Simulation summary

When sulfur-site phosphorus (next to 3 Cd and 1 Hg) in Cd2HgS2Te in P3m1, #156 (1 out of 8) is calculated with DFT-PBEsol (remark: doubtful: the moment doesn't fit the electron count, so bands are partly filled on this k-mesh), the M_tot per cell is 0.554 μB and the largest single-site spin moment (m_max) is 0.070 μB. We ran LAK on a neutral vacancy on the tin sublattice in SnSi2O6 in C2/c, #15 (36-atom host supercell) and found that its M_tot per cell is 4 μB and its largest single-site spin moment (m_max) is 0.885 μB.